First-principles data

r2SCAN+D3(BJ) predicts that Ca4Nb2O9 (P63/m, #176) (remark: without LO-TO splitting) has a maximum zone-center phonon frequency (no LO-TO splitting) of 818 1/cm.
DFT-r2SCAN predicts that half-Heusler MgPtSb (F-43m) has a Poisson's ratio νH in the Hill approximation of 0.341, a longitudinal wave velocity of the polycrystalline aggregate of 4.150 km/s, a transverse elastic wave velocity in the polycrystal of 2.039 km/s and a Debye temperature from elastic constants of 248.2 K.